Simulation summary

When a substitutional Ir impurity at the Mg site in ordered Mg0.125Zn0.875Se in F-43m, cubic (alloy with ordered site occupancies, growth conditions best suited to forming the defect, μ_Ir − μ_Ir(elemental) = 0 eV, μ_Mg − μ_Mg(elemental) = -2.32 eV) is calculated with r2SCAN with HSE06 band edges (remark: not checked against measurements), the formation energy with Fermi level at valence band top (charge +3) is 1.06 eV, the formation energy with Fermi level at valence band top (charge +2) is 1.03 eV, the formation energy with Fermi level at valence band top (charge +1) is 1.43 eV, the formation energy with Fermi level at valence band top (charge 0) is 2.36 eV, the formation energy with Fermi level at valence band top (charge -1) is 4.67 eV and the formation energy with Fermi level at valence band top (charge -3) is 10.26 eV.

We ran r2SCAN+rVV10 with HSE06 band edges on a substitutional Mo impurity at the Bi site in BiSbTe3 in P2/m, monoclinic (alloy with ordered site occupancies, growth conditions best suited to forming the defect, μ_Mo − μ_Mo(elemental) = -0.48 eV, μ_Bi − μ_Bi(elemental) = -0.34 eV) (remark: an unsure finite-size correction; the defect may not keep this charge in a larger cell; not checked against measurements) and found that its formation energy with Fermi level at valence band top (charge +2) is 1.23 eV and its formation energy with Fermi level at valence band top (charge +1) is 1.14 eV.